DFT-r2SCAN gives Cu3Au-type ScIr3 an a of 3.919 Å.
transition-state theory on r2SCAN+rVV10 gives the reaction MoF6 → MoF5* + F* on bare Cu(100) (1.01 nm² cell, gas at 10 Pa) (remark: this method missed its lab check on sticking probabilities) an Arrhenius Ea of the reaction from the adsorbed state at 250 °C of 0.79 eV, a log10 of the frequency factor for reaction of the adsorbed molecule in s⁻¹ at 250 °C of 11.6, a log10[k(250 °C)/s⁻¹] for the adsorbed precursor state reacting of 4.0, a base-10 logarithm of the reverse rate coefficient in s⁻¹ at 250 °C of 7.4 and a log10 of the gross forward rate per site in s⁻¹ at 250 °C, not corrected for the reverse reaction of 3.8.
ωB97M-V//ωB97X-D3(BJ) gives O atom loss from gaseous PO(OH)2 to form P(OH)2 (remark: not checked against measurements) a bond dissociation energy at 0 K of 5.33 eV.
HSE06 on r2SCAN geometries predicts that an O atom (bonded to 4 In; 3.30 Å from the defect) at interstitial H (charge +1; as a hydroxyl; nearest metals In at 2.6 Å, In at 2.6 Å, In at 2.7 Å, In at 3.2 Å and In at 3.5 Å) in amorphous mixed oxide of indium, gallium and zinc in the atomic proportions 4:1:1 (remark: such values missed their lab check; a learned potential made the glass; the structure isn't a minimum in HSE06) has a NQCC C_Q for ¹⁷O of -1.62 MHz.
DFT-r2SCAN gives polar orthorhombic (Pca21) Hf0.5Zr0.5O2 with Ni on 6.25% of the cation sites and compensating vacancies on 3.12% of the O sites (zero external stress, one Hf15Zr15Ni2O62 SQS supercell, one domain, index 1 for the long axis and 3 for the polar axis, pointing along P relative to fluorite) (remark: not checked against measurements) a stiffness coefficient C11 of 337 GPa, a stiffness coefficient C22 of 375 GPa, a stiffness coefficient C33 of 388 GPa, a stiffness coefficient C23 of 130 GPa, a stiffness coefficient C13 of 106 GPa and a stiffness coefficient C12 of 134 GPa.
r2SCAN+rVV10 predicts that the band of the rock of SiH3 bonded to Ge (2 modes per cell) at the reacting site after the step SiH4(g) → SiH3* + H* (at neighbouring atoms of two dimers in one row (bare Ge and bare Ge)) on adsorbate-free Si(001)-(2x1) (lateral cell size 2.4 nm²) (remark: the product may have lower forms) has an intensity-weighted average harmonic wavenumber of 511 1/cm and a ν̃_harm with H replaced by ²H of 381 1/cm.
rev-vdW-DF2 predicts that SiO(ads) on the mixed Mo–Si termination of tetragonal MoSi2(110) has a ΔE_ZPE,ads of 0.05 eV, a q_Bader(ads) of -0.88 e, a ΔΦ (after minus before adsorption) at one adsorbate per 1.25 nm² of 0.16 eV and a maximum harmonic vibrational wavenumber of the adsorbate of 569 1/cm.
r2SCAN-D4//ωB97X-D3(BJ) predicts that I atom loss from gaseous InFI2 to form InFI (remark: not checked against measurements) has a bond dissociation energy at 0 K of 2.51 eV.
r2SCAN on r2SCAN+rVV10 geometries gives a freestanding HfO2 membrane with (110) faces and 4 cation layers, derived from the centrosymmetric Pbcn polymorph (indexed with a = 4.9 Å, b = 5.7 Å, c = 5.2 Å, coverage of 3 H2O per 39 Å² on each surface) (remark: not checked against measurements) an E_rel w.r.t. monoclinic P21/c bulk and H2O(g) at 0 K of -0.4 meV per cation and an energy of the uncleaved crystal above the bulk monoclinic phase (space group P21/c) of 92.7 meV per cation.
r2SCAN on r2SCAN+rVV10 geometries gives a surface Ru atom (bonded to H, 6 Al and 4 Ru; level with the adsorbate-free surface's top heavy atom) beside reacted SiH2I2 (split into SiH (on Ru), H (on Ru), I (on Ru) and I (on Al and Ru)) on bare RuAl(110) (coverage 1.00 per nm²) (remark: other products may be lower) a Bader charge on Ru in the ground state of -1.61 e and a QTAIM charge of Ru in the presence of the core hole, including the hole's charge of -1.48 e.
r2SCAN+rVV10 predicts that Mg-doped antipolar orthorhombic Pbca HfO2 with 3.12% Mg on the cation sites and 1.56% charge-compensating O vacancies on the O sites (epitaxially strained to the (001) plane of the polar phase at -3% biaxial strain, in its own lowest-energy orientation, single Hf31MgO63 SQS) (remark: not checked against measurements) has a shortest cell edge in the pseudocubic setting of 4.865 Å, an intermediate pseudocubic lattice parameter of 5.066 Å and a length of the longest pseudocubic cell edge of 5.261 Å.
ωB97M-V/SMD//B3LYP-D4 gives the intermediate in the aqueous oxidation of the Si-Si bond of SiH2(OH)-SiH2CH3 (a cluster model of carbon-doped silicon) by H2O2 (3 further explicit waters, etchant at 1 mol/L, multistep oxidation; at this point: adduct) a WBI of the Si–Si bond to the leaving group of 0.89, an IAO-derived charge of the silicon center of 0.91 e and an IAO atomic charge on the departing Si atom of 0.54 e.